We ran revTPSS on a neutral Ge vacancy in TiPdGe (P-6m2) (36-atom cell, from the pure elements) (remark: doubtful: it includes the strain energy of another functional's geometry) and found that its formation enthalpy is 3.36 eV.
We ran r2SCAN+rVV10 on a neutral vacant F site (Va$_{\mathrm{F}}$) (next to 1 Ca, 8 F, 2 La and 1 Na) in NaCaLaF$_{6}$ (No. 143) (27-atom host supercell, chemical potentials taken from the elemental phases) and found that its formation enthalpy is 6.92 eV.
We ran DFT-PBEsol on a neutral Zn-on-As antisite in Pt5ZnAs (P4/mmm) (28-atom cell, from the pure elements) and found that its formation enthalpy is 0.93 eV.
We ran DFT (r2SCAN) on a neutral As-on-Mg antisite defect (As$_{\mathrm{Mg}}$) in CsMg$_{2}$Zn$_{2}$As$_{3}$ (No. 115) (32-atom host supercell, chemical potentials taken from the elemental phases) and found that its formation enthalpy is 2.97 eV.
We ran DFT (r2SCAN) on a neutral vacant N site (Va$_{\mathrm{N}}$) (site 3 of 3) in Ta$_{3}$V$_{2}$N$_{5}$ (No. 187) (40-atom host supercell, chemical potentials taken from the elemental phases) and found that its formation enthalpy is 4.90 eV.
We ran DFT-PBEsol on a neutral In-on-Sb antisite in In2B2As3Sb (Cm) (48-atom cell, from the pure elements) and found that its formation enthalpy is -0.73 eV.
When a neutral vacant Zn site (Va$_{\mathrm{Zn}}$) (next to 3 S and 1 Te) in ordered ZnS$_{0.5}$Te$_{0.5}$ (No. 160) (32-atom host supercell, chemical potentials taken from the elemental phases) is calculated with PET-OMat-S (machine-learned potential), the formation enthalpy is 2.14 eV.
When a neutral Ti-on-Ag antisite defect (Ti$_{\mathrm{Ag}}$) in Ti$_{2}$AgAl$_{3}$ (No. 156) (24-atom host supercell, chemical potentials taken from the elemental phases) is calculated with AM05 (remark: doubtful: it includes the strain energy of another functional's geometry), the formation enthalpy is -0.03 eV.
We ran DFT-PBEsol on a neutral vacant Pt site (Va$_{\mathrm{Pt}}$) (6-fold site) in ordered Sr$_{0.5}$Ca$_{0.5}$Pt$_{4}$B (No. 162) (36-atom host supercell, chemical potentials taken from the elemental phases) and found that its formation enthalpy is 0.80 eV.
We ran PET-MAD-S 1.6 (machine-learned potential) on neutral B in an interstitial position (B$_{\mathrm{i}}$) in Ta$_{2}$CN (No. 187) (32-atom host supercell, chemical potentials taken from the elemental phases) and found that its formation enthalpy is -1.61 eV.
When a neutral Ni-on-Zn antisite defect (Ni$_{\mathrm{Zn}}$) in HfNi$_{2}$ZnAl$_{4}$ (No. 139) (32-atom host supercell, chemical potentials taken from the elemental phases) is calculated with hybrid DFT (HSE06) (remark: doubtful: it includes the strain energy of another functional's geometry), the formation enthalpy is 0.35 eV.
When a neutral vacant Ti site (Va$_{\mathrm{Ti}}$) in TiHf$_{2}$C$_{2}$N (No. 156) (24-atom host supercell, chemical potentials taken from the elemental phases) is calculated with DFT (r2SCAN), the formation enthalpy is 6.65 eV.